Simulation summary

At the HSE06 level, In2LuAlSe2S4 (P1) shows a computed band gap of 1.95 eV. According to HSE06, molybdenum(VI) oxide-II (uniaxial [001] strain of +1.5%, laterally clamped) has a computed band gap of 3.29 eV. As measured, unstrained MoO3 (Pnma) has a band gap of 2.9 eV (direct). According to rVV10+U, Cu2MgSiSeSTe2 (Cm) has a computed band gap of 0.70 eV. At the HSE12 level, WFe3Si2 (P4/mmm) shows a computed band gap of 0.00 eV. According to WC, Ca3STe2 (I4/mmm) (on the lattice of Sr3STe2) has a computed band gap of 1.92 eV. At the DSH level, diphosphorus trisulfide (Pnma) shows a computed band gap of 1.36 eV. According to HSE06+D3, ZnI2 (P-3m1) (on the lattice of ZnAt2) has a computed band gap of 3.05 eV. In the lab, unstrained ZnI2 (I41/acd) shows a band gap of 4.75 eV. At the HSE06 level, rock-salt vanadium carbide (Fm-3m) (+3.38% [110]/[001] shear strain) shows a computed band gap of 0.00 eV. When unstrained VC (NaCl type, Fm-3m) is measured, the band gap is 0 eV (a metal, no gap). At the HISS level, PdNb2S4Se2 (C2/m) shows a computed band gap of 0.00 eV. According to HISS, Ge3C (R3m) (-2.25% uniaxial strain along [11-20], other dimensions held) has a computed band gap of 0.00 eV. According to DD-RSH-CAM, Ba2CaSe3 (P-3m1) (lattice fixed to that of Ba2CaS3) has a computed band gap of 2.88 eV. At the HSE06 level, tristrontium aluminate (I4/mmm) (+1.6% biaxial strain parallel to (001), zero out-of-plane strain) shows a computed band gap of 3.54 eV. Experiment gives unstrained Sr3Al2O6 (Pa-3) a band gap of 6.3 eV.